Compound & Symmetry & System & experiment & Method & Vacuum work function [eV] \\
\hline
platinum monoboride (PtB) & R-3m & (0001) surface plane & - & r2SCAN meta-GGA & 4.7 \\
NiGeSb & Pbca & (001) surface plane, spin-restricted & - & r2SCAN+rVV10 & 4.8 \\
La4N3 & C2/m & (201) surface plane & - & r2SCAN+rVV10 & 2.5 \\
Li6Ba2Mg & C2/m & (221) surface plane & - & r2SCAN+rVV10 & 2.9 \\
Zr4NbTe4 & I4/m & (310) surface plane & - & r2SCAN meta-GGA & 3.5 \\
Ni2Pt3 & I4/mmm & (105) surface plane & - & r2SCAN meta-GGA & 5.1 \\
Sc6Mg2C & Fm-3m & (331) surface plane & - & DFT (PBEsol) & 3.6 \\
TbNb2Al4 & I4/mmm & (001) surface plane & - & r2SCAN meta-GGA & 3.6 \\
Hf2AuAl3 & R-3m & (02-21) surface & - & r2SCAN meta-GGA & 4.1 \\
FeZn & P4/mmm & (100) surface plane & - & r2SCAN meta-GGA & 4.2 \\
half-Heusler ZrPdSn & - & (100) surface plane & - & r2SCAN+rVV10 & 3.8 \\
Y2Ni4Ga3 & Cmce & (130) surface plane, spin-restricted & - & r2SCAN meta-GGA & 3.8 \\
A15 Mo3Pt & Pm-3n & (110) surface plane & - & r2SCAN meta-GGA & 4.2 \\
ThIr2Si2 & P4/nmm & (101) surface plane & - & r2SCAN meta-GGA & 3.5 \\
L12 FePt3 & - & (111) surface plane & - & r2SCAN meta-GGA & 5.3 \\
LaTi2Ir2 & I4/mmm & (105) surface plane & - & r2SCAN meta-GGA & 3.2 \\
MgZr6N & P-1 & (111) surface & - & r2SCAN meta-GGA & 3.9 \\
Pr2InGe2 & P4/mbm & (201) surface plane & - & r2SCAN meta-GGA & 3.6 \\
YNi4Ge2 & P42/mnm & (211) surface plane, spin-restricted & - & r2SCAN meta-GGA & 4.2 \\
CaPd4P3 & Pnma & (010) surface plane & - & r2SCAN meta-GGA & 4.5 \\
Ta3Mo4 & I4/mmm & (107) surface plane & - & r2SCAN meta-GGA & 4.7 \\
HfVAs & Pnma & (112) surface plane & - & r2SCAN meta-GGA & 3.9 \\
Hf2Ge & I4/mcm & (101) surface plane & - & DFT (PBEsol) & 3.6 \\
HfNb2Re & Fm-3m & (331) surface plane & - & r2SCAN meta-GGA & 3.9 \\
LaMg6Ge2 & P-3m1 & (10-10) surface plane & - & r2SCAN meta-GGA & 3.6 \\
TiNiSi-type TiPtGe & - & (100) surface plane & - & r2SCAN meta-GGA & 3.6 \\
ZrCuSiAs & P4/nmm & (110) surface plane & - & r2SCAN meta-GGA & 4.2 \\
Pd6InBi & P4/mmm & (111) surface plane & - & r2SCAN meta-GGA & 4.5 \\
Hf3Si & P42/n & (130) surface plane & - & r2SCAN+rVV10 & 3.8 \\
hexagonal epsilon-niobium mononitride & - & (10-12) surface plane & NbN (phase not stated): work function = 3.92 eV & r2SCAN meta-GGA & 3.7 \\
ScRuSn & I4/mmm & (001) surface plane & - & r2SCAN meta-GGA & 4.0 \\
Nd3B2N4 & Immm & (110) surface & - & DFT (PBEsol) & 2.6 \\